DFT results

We ran r2SCAN+rVV10 on cubic LiBr(100) deposited on cubic SrSe(100) and found that its interface separation energy is 0.303 J/m2, its closest atomic contact across the interface is 2.57 angstrom and its interface dipole (ID) is 0.207 eV.

When Zr5Si3 on GaAs(001) is calculated with r2SCAN with HSE06 band edges (remark: this method failed a lab check: a barrier's change between two contacts on one III–V crystal; this method failed a lab check: a barrier's change between two nitrides or other such compounds on Si or Ge), the n-type Schottky barrier height is 0.491 eV and the p-type Schottky barrier height is 0.734 eV.